{"compound": "HCl adsorbed on bare amorphous HfO2", "system": "coverage 0.84 per nm², intact", "method": "RPBE-D3//r2SCAN+rVV10", "remark": "not checked against measurements; one small patch, and a learned potential made the glass; at best metastable, as a reacted form is lower in r2SCAN+rVV10", "energy of adsorption, negative when adsorption is favorable [eV]": -0.41}
{"compound": "dissociation of adsorbed RhH(CO)2 into adsorbed Rh(CO)2 and H on Rh(111)", "method": "r2SCAN+rVV10//rev-vdW-DF2", "remark": "the same calculation in rev-vdW-DF2 missed its lab check; the slab's lower magnetic state isn't used", "activation energy from the adsorbed reactant [eV]": 0.20}
{"compound": "diamond (C)", "system": "vacancy-H pair (V_C–H_i), charge -1, C3v symmetry, local vibrational mode: the 2nd highest of 2, a bend or wag of H across its bond to C, 2-fold degenerate", "method": "r2SCAN meta-GGA", "wave number within the harmonic approximation [cm^-1]": 1388, "wavenumber ν̃ in the harmonic approximation from the smaller displacement set of the XC functional comparison [cm^-1]": 1393}
{"compound": "the gas-phase dissociative electron attachment e⁻ + Se(OMe) → Se⁻ + OCH3", "method": "ωB97M-V//ωB97X-D3(BJ)", "remark": "not checked against measurements", "thermodynamic threshold energy at 0 K [eV]": 0.35}
{"compound": "HfBe2", "space_group": "P6/mmm", "system": "r2SCAN structure", "method": "HSE06 + Boltzmann transport with a constant mean free path", "remark": "not checked against measurements; the lattice has imaginary phonons at 295 K in one or more functionals", "[ρ(B) − ρ(0)]/ρ(0) (orbital, B ⊥ J, mean of three axes, Bλ = 100 T nm) [%]": 0.15, "[ρ(B) − ρ(0)]/ρ(0) (orbital, B ⊥ J, mean of three axes, Bλ = 1000 T nm) [%]": 7.8, "ordinary (orbital) longitudinal magnetoresistance averaged over three axes at a field–mean-free-path product of 100 T nm [%]": 0.055, "ordinary (orbital) longitudinal magnetoresistance averaged over three axes at a field–mean-free-path product of 1000 T nm [%]": 2.2}
{"compound": "Mo(110) with half a monolayer of O adsorbed at three-fold hollows in a (2×1) pattern", "system": "C atom (in C6H18HfN3; bonded to 3 H and N; one of 6 alike) of reacted Hf(NMe2)4 (split into C6H18HfN3 (on Mo and O) and C2H6N (on Mo)), adsorbed at an areal density of 0.89/nm²", "method": "r2SCAN ΔSCF on r2SCAN+rVV10 geometries", "remark": "its lab check passed, but had no case like this; other products may be lower", "Fermi-referenced C 1s XPS binding energy calibrated to a single measured peak [eV]": 285.24}
{"compound": "amorphous Si3N4 with 4.3×10¹⁴ cm⁻² NH2 and 4.3×10¹⁴ cm⁻² NH", "system": "butanethiol adsorbed, supercell area of 1.16 nm²", "method": "transition-state theory on HSE06-D3(BJ)//r2SCAN+rVV10", "remark": "not checked against measurements; one patch of a glass that a learned potential made; the slab has a lower form", "Arrhenius Ea for molecular desorption at 250 °C [eV]": 0.78, "log10[k_des,mol (s⁻¹)] at 150 °C": 8.0, "log10[k_des,mol (s⁻¹)] at 250 °C": 9.8, "log10[k_des,mol (s⁻¹)] at 350 °C": 11.0, "log10[k_des,mol (s⁻¹)] at 450 °C": 11.9}
{"compound": "c-Si", "system": "Rh on a lattice site, q = +1, defect density 1×10²⁰ cm⁻³, without phonon-carrier scattering", "method": "PBEsol (partly with r2SCAN force constants) + T-matrix and Boltzmann transport", "remark": "the same calculation in r2SCAN missed its lab check on dopants that give free carriers; from a small supercell, whose images affect the defect strongly", "average phonon-defect scattering rate at 1 THz [ns⁻¹]": 0.40, "average phonon-defect scattering rate at 1.5 THz [ns⁻¹]": 3.4, "average phonon-defect scattering rate at 2 THz [ns⁻¹]": 47, "average phonon-defect scattering rate at 3 THz [ns⁻¹]": 62, "average phonon-defect scattering rate at 4 THz [ns⁻¹]": 73, "average phonon-defect scattering rate at 6 THz [ns⁻¹]": 89}
{"compound": "a 6-atom Ag cluster on Ta(110)", "system": "lowest form found, unreacted with the surface", "method": "RPBE", "remark": "the same calculation in r2SCAN+rVV10 missed its lab check", "Eb/n relative to isolated adatoms (positive = attractive) [eV]": -0.08, "adatom detachment energy (one atom, final state an isolated adatom) [eV]": -0.27, "energy per metal atom referenced to the bulk phase of the metal [eV]": -0.50, "Eb/n relative to isolated gas-phase atoms (positive = bound) [eV]": 2.52, "ΔE of fission into supported clusters of size 4 and 2 [eV]": -0.25, "ΔE of fission into supported clusters of size 3 and 3 [eV]": -0.25}
{"compound": "indium gallium zinc oxide InGaZnO4", "space_group": "P2/m, no. 10", "system": "Se-on-O substitution, Ga and Zn ordered in rows, charge +3, spin 1/2, on the O site with 1 Ga and 3 In at a mean 2.15 Å, about C1 symmetry, nucleus: Ga with 4 O at 1.81 to 1.93 Å and 1 Se at 2.63 Å, 2.63 Å from the atom with the most spin", "method": "PBEsol on HSE06 geometries", "remark": "this charge is never the stable one", "local spin population from Voronoi analysis [electrons]": 0.017}
{"compound": "α-cristobalite SiO2(101) with 4.9 single silanols per nm²", "system": "N atom (in CH4Cl2HfN; bonded to H, C and Hf; accepting an H bond from O) of the adsorbed product of the step O-HfCl3* + MeNH2 → O-HfCl2(NHMe)* + HCl (earlier: HfCl4 binds at O-H and loses Cl as HCl), coverage 0.61 per nm²", "method": "HSE06 ΔSCF on r2SCAN+rVV10 geometries", "remark": "its lab check passed, but had no case like this; the product may have lower forms", "N 1s binding energy (referenced to the vacuum level of the adsorbate-free surface, calibrated to one measured line) [eV]": 403.82}
{"compound": "L12 Cu3Pt", "system": "at the r2SCAN equilibrium geometry", "method": "GGA-PBEsol", "specific Sharvin conductance, (001) plane [×10¹⁵ S/m²]": 0.809, "specific Sharvin conductance, (110) plane [×10¹⁵ S/m²]": 0.878, "specific Sharvin conductance, (111) plane [×10¹⁵ S/m²]": 0.883}